Calculated properties

crystal	system	method	remark	result
clean TiN(100) surface	reaction [C3H3N2]* + Ru(EtCp)2 → EtCp* + [C3H3N2]Ru(EtCp)* (Ru(EtCp)2 = bis(ethylcyclopentadienyl)ruthenium) at a full inhibitor layer of imidazole (bound by imidazole → C3H3N2* + ½ H2; 3.9 per nm²), less one molecule per cell,, lateral cell area: 1.78 nm²	optB88-vdW//r2SCAN+rVV10	not checked against measurements	energy change of reaction from isolated reactants to adsorbed products -0.39 eV
bare Ir(111)	reaction MoCl5 → MoCl4* + Cl* at a full inhibitor layer of aniline (bound by aniline → aniline*; 1.3 per nm²), less one molecule per cell,, 1.59 nm² cell, gas at 10 Pa	transition-state theory on rev-vdW-DF2//r2SCAN+rVV10	not checked against measurements; with estimated vibrations	Arrhenius activation energy of the reaction from the adsorbed state at 400 °C 0.39 eV; log10 of the first-order rate constant for reaction of the adsorbed species, in s⁻¹, at 400 °C 10.3; log10 of the rate constant of the reverse reaction in s⁻¹ at 400 °C 10.3; log10 of the site-normalised forward rate (s⁻¹) at 400 °C, reverse step neglected 4.1
a-SiO₂ with a surface OH coverage of 4.1 per nm²	HfCl4 adsorbed on a full inhibitor layer of (dimethylamino)dimethyl(3,3,3-trifluoropropyl)silane (bound by SiMe2(C2H4CF3)(NMe2) + H* → SiC5H10F3* + C2H7N; 2.1 per nm²), lateral cell area: 1.45 nm²	transition-state theory on HSE06-D3(BJ)//r2SCAN+rVV10	not checked against measurements; one patch of a glass that a learned potential made; the slab has a lower form; with estimated vibrations	Arrhenius desorption activation energy of the intact molecule at 250 °C 0.62 eV; log10 of the molecular desorption rate constant in s⁻¹ at 150 °C 9.9; log10 of the molecular desorption rate constant in s⁻¹ at 250 °C 11.3; log10 of the molecular desorption rate constant in s⁻¹ at 350 °C 12.3
bare W(110)	reaction MoO2(acac)2 → C10H13MoO6* + H* (by C-H scission; MoO2(acac)2 = bis(acetylacetonato)dioxomolybdenum) at a full inhibitor layer of (dimethylamino)trimethylsilane (bound by SiMe3(NMe2) → SiC5H14N* + ½ H2; 2.0 per nm²), 1.48 nm² cell, gas at 10 Pa	transition-state theory on optB88-vdW//r2SCAN+rVV10	not checked against measurements; assumes that the H is carried off; with estimated vibrations	log10(r_net / s⁻¹) per site at 150 °C, competing reactions neglected -18.1; log10(r_net / s⁻¹) per site at 250 °C, competing reactions neglected -12.2; log10(r_net / s⁻¹) per site at 350 °C, competing reactions neglected -8.1
clean copper (111) surface	reaction CoCp(CO)2 → Co(C5H5)(CO)* + CO* (CoCp(CO)2 = dicarbonyl(cyclopentadienyl)cobalt) at a full inhibitor layer of aniline (bound by aniline → C6H6N* + ½ H2; 5.4 per nm²), 1.48 nm² supercell, gas pressure 10 Pa	transition-state theory on r2SCAN+rVV10	not checked against measurements; a surface atom is drawn up, over an unknown barrier; from a constrained structure, not a true saddle; with estimated vibrations	log10 of the prefactor of the reaction from the adsorbed state in s⁻¹ at 250 °C 12.6; log10 of the first-order rate constant for reaction of the adsorbed species, in s⁻¹, at 250 °C -19.7
clean ruthenium (0001) surface	reaction [C8H20NSi]* + Hf(NMe2)4 → NMe2* + [C8H20NSi]Hf(NMe2)3* (Hf(NMe2)4 = tetrakis(dimethylamido)hafnium) at a full inhibitor layer of butyl(dimethylamino)dimethylsilane (bound by SiMe2(nBu)(NMe2) → SiC8H20N* + ½ H2; 1.9 per nm²), less one molecule per cell,, lateral cell area: 1.57 nm²	rev-vdW-DF2//r2SCAN+rVV10	not checked against measurements	energy change of reaction from isolated reactants to adsorbed products -0.30 eV
a-HfO₂ with a surface OH coverage of 6.7 per nm²	reaction Mo(PhEt)2 → Mo(PhEt)* + PhEt (Mo(PhEt)2 = bis(ethylbenzene)molybdenum), 1.19 nm² supercell, gas pressure 10 Pa	transition-state theory on r2SCAN+rVV10	this method missed its lab check on sticking probabilities; a lower path may exist; an approximate top, which may be no true saddle; crowded by its periodic images; its electronic state is in doubt; one patch of a glass that a learned potential made; the saddle covers only part of the step; with estimated vibrations	Arrhenius activation energy of the reaction from the adsorbed state at 250 °C 2.06 eV; log10 of the prefactor of the reaction from the adsorbed state in s⁻¹ at 250 °C 11.9; log10 of the first-order rate constant for reaction of the adsorbed species, in s⁻¹, at 250 °C -8.0; log10 of the rate constant of the reverse reaction in s⁻¹ at 250 °C 4.4; log10 of the probability of reaction per gas-surface collision at 250 °C -13.5
bare NiSi(010), in the setting Pnma, whose b is the shortest axis	reaction HfCp(NMe2)3 → Hf(NMe2)3* + C5H5* (with further changes of bonds; HfCp(NMe2)3 = (cyclopentadienyl)tris(dimethylamido)hafnium), 1.13 nm² cell, gas at 10 Pa	transition-state theory on optB88-vdW//r2SCAN+rVV10	r2SCAN+rVV10 missed its lab check on sticking probabilities; a lower path may exist; crowded by its periodic images; other bonds change too; the slab has a lower form; with estimated vibrations	log10 of the first-order rate constant for reaction of the adsorbed species, in s⁻¹, at 250 °C -2.5